First-principles data

r2SCAN run on Hf₂NbCN₂ (P3m1, trigonal), in the Hf₂ZrCN₂ lattice finished: density of states within about 0.2 eV of the Fermi level = 0.296 states/eV per atom, Drude plasma energy (mean over directions) = 6.211 eV, Drude plasma energy (in the basal plane) = 6.848 eV, Drude plasma energy (along c) = 4.684 eV, resistivity times mean free path, ρλ (mean over directions) = 10.01 10⁻¹⁶ Ω m², resistivity times mean free path, ρλ (in the basal plane) = 8.251 10⁻¹⁶ Ω m²